Computed values

Formula & Method & Remark & Shortest interatomic distance to Se at the top of the lowest hopping barrier [angstrom] & Transition-state height above the clean surface's topmost atom, for the lowest-barrier hop [angstrom] & Bader charge at the saddle point of the lowest-barrier hop [e] & Absolute value of the Hirshfeld-projected spin moment on the adatom, easiest-hop TS [μB] \\
\hline
adsorbed Co monomer on ML 1T-HfSe$_{2}$ & r2SCAN+rVV10 & may depend on the cell and k-mesh; functionals disagree on its spin & 2.26 & 0.81 & 0.49 & 1.93 \\